DFT-LDA run on Se (P3121), Cl substituting for Se, under -0.8% of biaxial strain in the (0001) plane, 1 in 27 (remark: doubtful) finished: M_tot per cell = 0.109 μ_B, maximum site-projected spin moment = 0.012 μ_B
LAK run on fluorite-type SrCl₂ (Fm3̄m, #225), neutral hydrogen interstitial, 24-atom cell finished: M_tot per cell = 1 μ_B, maximum site-projected spin moment = 0.369 μ_B